Simulation summary

| Formula | Space group | Case | Functional | Average volume per atom [Å³ per atom] |
|---|---|---|---|---|
| Hg2PoTe | P4/mmm | uniaxial strain ε = +2% along [110] | r2SCAN+SOC | 30.0 |